Computed values

LaNiIn in P-62m, #189, compare: structure by LDA against the same structure → relative energy ΔE_LDA with respect to the trial's reported lower-energy structure 31 meV/atom